Simulation summary

With r²SCAN, we obtain for a Ga atom (bonded to 4 O; 3.29 Å from the defect) at interstitial H (charge -1; as H on metal; nearest metals Zn at 1.6 Å, In at 2.1 Å, Zn at 2.8 Å, In at 3.0 Å and Ga at 3.3 Å) in InGaZnO₄ in the amorphous phase (remark: not checked against measurements; a learned potential made the glass; usually not the lowest form at this charge; without the cell's charged background, about 0.2 eV higher per unit of positive charge; with the core hole its sign may differ) an initial-state gallium 1s core-electron binding energy minus its mean value in the film without defects of -0.17 eV and a ΔEB(Ga 1s, initial state) with respect to the same site in the defect-free cell of -0.03 eV.